Formula & Symmetry & System & Method & Remark & Surface formation energy [J/m^2] \\
\hline
wurtzite CdSe & P63mc & (10-10) surface, 3.8 Å film & r2SCAN & - & 0.29 \\
TiWMoNi & F$\bar{4}$3m & (110) face, 4.4 Å film & PBE & - & 2.24 \\
YTaSi2 & Pmc21 & (010) surface, 15.9 Å film & RPBE & doubtful: it includes the strain energy of another functional's geometry & 1.29 \\
CoNiSi$_4$ & Pmmn & (100) face, 5.7 Å film & MACE-MPA-0 (machine-learned potential) & - & 1.42 \\